cesium niobium technetium selenide (Cs2Nb3Tc3Se6) [#174] by r2SCAN+rVV10 => G-modulus 19 GPa, E-modulus 48 GPa
EuCrO3 [Pm-3m] by DFT-PBE => G-modulus 94 GPa, E-modulus 241 GPa
diindium triselenide (In2Se3) [#141] by r2SCAN+rVV10 => G-modulus 16.3 GPa, E-modulus 43.9 GPa
cesium sodium selenide (CsNaSe) [#129] by r2SCAN+rVV10 => G-modulus 10.2 GPa, E-modulus 26 GPa
NaPt3Cd4 [P4/mmm] by DFT (r2SCAN) => G-modulus 36 GPa, E-modulus 98 GPa
C54 TiGe2 [Fddd] by DFT-PBE => G-modulus 83 GPa, E-modulus 199 GPa
Ti2B2C [#166] by DFT-PBE => G-modulus 225 GPa, E-modulus 518 GPa
Li-Nd-In compound Li2NdIn [#225] by DFT (r2SCAN) => G-modulus 33.2 GPa, E-modulus 79 GPa
titanium rhodium arsenide (TiRh5As) [#123] by DFT (r2SCAN) => G-modulus 108 GPa, E-modulus 279 GPa
half-Heusler LuPtBi by DFT (r2SCAN) => G-modulus 47 GPa, E-modulus 122 GPa
Na-Pt-Zn-In compound NaPt6Zn4In [#123] by DFT (r2SCAN) => G-modulus 60 GPa, E-modulus 161 GPa
yttrium copper silicide (YCuSi) [#194] by DFT (r2SCAN) => G-modulus 61 GPa, E-modulus 153 GPa
Gd-Mg-Ga compound GdMgGa [#189] by DFT (r2SCAN) => G-modulus 48.8 GPa, E-modulus 116 GPa
Tb-Cu-Sn compound TbCuSn [#186] by DFT (r2SCAN) => G-modulus 58 GPa, E-modulus 142 GPa
potassium molybdenum oxide (K2Mo5O15) [#12] by r2SCAN+rVV10 => G-modulus 35 GPa, E-modulus 88 GPa
HgTlSi5As3 [#160] by r2SCAN+rVV10 => G-modulus 19 GPa, E-modulus 47 GPa
bismuth trioxide (Bi2O3) [#164] by r2SCAN+rVV10 => G-modulus 34 GPa, E-modulus 94 GPa [expt.: Bi2O3 (β (tetragonal)): Young's modulus = 90 GPa (490 nm film on fused quartz, (021) oriented, nanoindentation)]
sodium tetrafluoroaurate (NaAuF4) [#140] by DFT (r2SCAN) => G-modulus 20.3 GPa, E-modulus 52 GPa
Yb-Zn-Pb compound YbZnPb [#186] by DFT (r2SCAN) => G-modulus 33.6 GPa, E-modulus 83 GPa
CuAl2Si2N5 [#4] by DFT (r2SCAN) => G-modulus 128 GPa, E-modulus 321 GPa
scandium chromium zirconium fluoride (ScCr2ZrF12) [#1] by r2SCAN+U => G-modulus 21.7 GPa, E-modulus 43 GPa
titanium copper antimonide (Ti2CuSb3) [#115] by DFT (r2SCAN) => G-modulus 54 GPa, E-modulus 137 GPa
Al2VO4(PO4) [#5] by r2SCAN+U => G-modulus 21 GPa, E-modulus 32 GPa
cesium rhodium tin oxide (CsRhSnO4) [#59] by r2SCAN+rVV10 => G-modulus 32.6 GPa, E-modulus 86.1 GPa